DFT results

rhombohedral Li₂PbGeBr₆ (space group R3, rhombohedral) by r²SCAN shifted to the HSE06 gap with spin–orbit coupling => direct absorption edge (α = 1 μm⁻¹) 3.12 eV, calculated optical absorption onset relative to E_g 0.03 eV, direct absorption edge (α = 10 μm⁻¹) 3.49 eV, α_dir(589 nm) 0.00 per μm, ideal solar cell efficiency η (thickness L = 0.5 μm, direct absorption) 3.1 %
tetragonal CdMoTeO₆ (space group P-42₁m, tetragonal) by r²SCAN+rVV10 shifted to the HSE06 gap => direct absorption edge (α = 1 μm⁻¹) 4.41 eV, calculated optical absorption onset relative to E_g 0.08 eV, direct absorption edge (α = 10 μm⁻¹) 4.42 eV, α_dir(589 nm) 0.00 per μm, ideal solar cell efficiency η (thickness L = 0.5 μm, direct absorption) 0.0 %
orthorhombic CsNa₂BSe₃ (space group Pmmn, orthorhombic) by r²SCAN+rVV10 shifted to the HSE06 gap => direct absorption edge (α = 1 μm⁻¹) 3.59 eV, calculated optical absorption onset relative to E_g 0.72 eV, direct absorption edge (α = 10 μm⁻¹) 3.89 eV, α_dir(589 nm) 0.00 per μm, ideal solar cell efficiency η (thickness L = 0.5 μm, direct absorption) 1.6 %
rhombohedral KNiP₃O₉ (space group R3, rhombohedral) by r²SCAN+U shifted to the HSE06 gap => direct absorption edge (α = 1 μm⁻¹) 6.23 eV, calculated optical absorption onset relative to E_g 0.02 eV, direct absorption edge (α = 10 μm⁻¹) 7.37 eV, α_dir(589 nm) 0.00 per μm, ideal solar cell efficiency η (thickness L = 0.5 μm, direct absorption) 0.0 %
monoclinic K₃NdHo₂S₆ (space group C2/m, monoclinic) by r²SCAN+rVV10 shifted to the HSE06 gap (remark: 4f levels left out) => direct absorption edge (α = 1 μm⁻¹) 3.81 eV, calculated optical absorption onset relative to E_g 0.62 eV, direct absorption edge (α = 10 μm⁻¹) 3.93 eV, α_dir(589 nm) 0.00 per μm, ideal solar cell efficiency η (thickness L = 0.5 μm, direct absorption) 0.3 %
monoclinic CsCu₂IBrCl (space group P2₁/m, monoclinic) by r²SCAN+rVV10 shifted to the HSE06 gap => direct absorption edge (α = 1 μm⁻¹) 3.76 eV, calculated optical absorption onset relative to E_g 0.33 eV, direct absorption edge (α = 10 μm⁻¹) 4.56 eV, α_dir(589 nm) 0.00 per μm, ideal solar cell efficiency η (thickness L = 0.5 μm, direct absorption) 0.7 %
AcSbBr6 (space group C2/m) by r²SCAN+rVV10 shifted to the HSE06 gap => direct absorption edge (α = 1 μm⁻¹) 3.30 eV, calculated optical absorption onset relative to E_g 0.06 eV, direct absorption edge (α = 10 μm⁻¹) 3.38 eV, α_dir(589 nm) 0.00 per μm, ideal solar cell efficiency η (thickness L = 0.5 μm, direct absorption) 2.2 %
Li3Ag3P2S8 (space group P1) by r²SCAN shifted to the HSE06 gap => direct absorption edge (α = 1 μm⁻¹) 3.54 eV, calculated optical absorption onset relative to E_g 0.23 eV, direct absorption edge (α = 10 μm⁻¹) 3.93 eV, α_dir(589 nm) 0.00 per μm, ideal solar cell efficiency η (thickness L = 0.5 μm, direct absorption) 1.2 %